Computed values

the reaction Al(CH3CH(CH2)CH3)2(CH3O)* → Al(CH3CH(CH2)CH3)2* + CH3O* on Al-terminated D023-ZrAl3(110)
functional: rev-vdW-DF2
Al-O separation at the saddle point for the dissociating bond: 3.01 angstrom
imaginary frequency of the transition state (magnitude, rigid slab): 79 1/cm
net adsorbate charge at the transition state from Bader analysis: -1.30 e
E_ZPE(TS) − E_ZPE(IS): -0.03 eV

reaction Al(dmap)(CH3)2* → Al(CH3)2* + dmap* on Cu(111), dmap: 1-dimethylamino-2-propoxide
functional: rev-vdW-DF2
remark: DFT didn't follow the whole path
Al-O separation at the saddle point for the dissociating bond: 2.96 angstrom
imaginary frequency of the transition state (magnitude, rigid slab): 100 1/cm
net adsorbate charge at the transition state from Bader analysis: -0.04 e
E_ZPE(TS) − E_ZPE(IS): -0.05 eV